Calculated properties

BEEF-vdW predicts that YScP [I4/mmm] has a DOS near E_F (about ±0.4 eV) of 1.146 states/eV per atom.
HSEsol predicts that Zr2Ta2AgAu [P4mm] has a DOS near E_F (about ±0.4 eV) of 0.671 states/eV per atom.
DFT (r2SCAN) gives tetragonal La-Nb-Ru compound LaNb2Ru3 [P4/mmm] a DOS near E_F (about ±0.4 eV) of 0.602 states/eV per atom and a maximum zone-centre phonon frequency ω_max of the modelled cell of 266.9 cm⁻¹.
vdW-DF3-opt2 gives monoclinic lead phosphide (PbP) [C2/m] a DOS near E_F (about ±0.4 eV) of 0.446 states/eV per atom.
DFT (r2SCAN) gives tetragonal cobalt nickel arsenide (CoNiAs) [P4/nmm] (remark: doubtful: the average over energy may be far from the value at the Fermi level itself, and can even change the other way) a DOS near E_F (about ±0.4 eV) of 0.522 states/eV per atom.
hybrid DFT (HSE06) gives tetragonal Cr-W-Cu-Al compound CrWCu2Al2 [P4mm] a DOS near E_F (about ±0.4 eV) of 0.261 states/eV per atom and an energy of mixing ΔE_mix (reference states: CrCuAl and WCuAl, both in space group P4/nmm) of -13.90 meV per atom.
hybrid DFT (HSE06) predicts that Sc3Te2S2 [C2/m] has a DOS near E_F (about ±0.4 eV) of 0.256 states/eV per atom.
LDA (VWN) gives tetragonal Ti-Mo-Ni compound Ti3MoNi2 [P4/mmm] a DOS near E_F (about ±0.4 eV) of 1.109 states/eV per atom.
DFT (PBEsol) gives Nb8AsP7 [Cmm2] (at 6 GPa) a DOS near E_F (about ±0.4 eV) of 0.239 states/eV per atom.
DFT (PBEsol) gives trigonal TiTaCN [P31m] (keeping the VTaCN lattice) a DOS near E_F (about ±0.4 eV) of 0.423 states/eV per atom.
MS-PBEl predicts that tetragonal Ir-Pd compound Ir4Pd [I4/m] has a DOS near E_F (about ±0.4 eV) of 1.036 states/eV per atom.
hybrid DFT (HSE06) gives monoclinic Zr-Sc-V compound ZrScV10 [C2/m] a DOS near E_F (about ±0.4 eV) of 1.072 states/eV per atom.
DFT-LDA predicts that trigonal Ti5NbCN5 [P3m1] has a DOS near E_F (about ±0.4 eV) of 0.400 states/eV per atom.
DFT (r2SCAN) predicts that paramontroseite vanadium dioxide [Pnma] (+5.4% shear, axes [001] and [100]) has a DOS near E_F (about ±0.4 eV) of 0.416 states/eV per atom, a DOS spin polarization near E_F of 99.93 %, a maximum local spin moment of 0.928 μB, a strain energy E_s of 4.710 meV per atom and a τ of 2.595 GPa.
DFT (PBEsol) gives orthorhombic Sr-Cu-Al compound SrCuAl3 [Fmm2] a DOS near E_F (about ±0.4 eV) of 0.388 states/eV per atom and a maximum zone-centre phonon frequency ω_max of the modelled cell of 318.4 cm⁻¹.
LDA (VWN) gives tetragonal Fe-Pt-Ni compound FePt4Ni4 [I4/mmm] a DOS near E_F (about ±0.4 eV) of 1.147 states/eV per atom, a DOS spin polarization near E_F of -20.48 % and a maximum local spin moment of 2.904 μB.
optB88-vdW gives trigonal Pb5SnS5Te [P3m1] ((11-20) biaxial strain, ε_∥ = -3%, ε_⊥ = 0) a DOS near E_F (about ±0.4 eV) of 0.088 states/eV per atom.
r2SCAN+rVV10 predicts that orthorhombic lutetium cobalt carbide (LuCoC2) [Amm2] has a DOS near E_F (about ±0.4 eV) of 0.389 states/eV per atom.
DFT (r2SCAN) gives cubic zirconium niobium nitride (ZrNb3N4) [Pm-3m] a DOS near E_F (about ±0.4 eV) of 0.454 states/eV per atom.
DFT-LDA predicts that tetragonal ZrScRu2Co4C2 [I4/mmm] has a DOS near E_F (about ±0.4 eV) of 0.586 states/eV per atom, a DOS spin polarization near E_F of -12.21 % and a maximum local spin moment of 0.243 μB.
WC predicts that tetragonal Ba-Zn compound Ba3Zn [P4/mmm] has a DOS near E_F (about ±0.4 eV) of 1.030 states/eV per atom.
DFT (r2SCAN) gives orthorhombic Y-Pd-Au compound YPd3Au2 [Cmmm] a DOS near E_F (about ±0.4 eV) of 0.473 states/eV per atom and a maximum zone-centre phonon frequency ω_max of the modelled cell of 266.0 cm⁻¹.
vdW-DF-cx gives monoclinic hafnium tin platinum selenide (Hf2SnPtSe8) [P2/m] (+2.4% [100] uniaxial strain) a DOS near E_F (about ±0.4 eV) of 0.263 states/eV per atom.
DFT (r2SCAN) gives monoclinic Y6P3TeS2 [C2/m] (+3.38% shear, axes [100] and [010]) a DOS near E_F (about ±0.4 eV) of 0.329 states/eV per atom, a strain energy E_s of 4.931 meV per atom and a τ of 1.990 GPa.